Calculated properties

* Rb₂VO₃ (space group Cmcm), species: O2, start: crystal: r²SCAN+U (remark: the crystal is unstable) energy released on O₂ uptake 8.37 eV per molecule
* Na₂AgAuS₂ (space group Ibam): PBEsol magnetization M 0.0 μB/atom